Simulation summary

Fe1 Pt1 Sn6 Sr2 (space group Amm2) by r²SCAN (remark: doubtful: it includes the strain energy of another functional's geometry) -> energy of mixing from SrFeSn3 and SrPtSn3 in the I4mm structure 26.87 meV/atom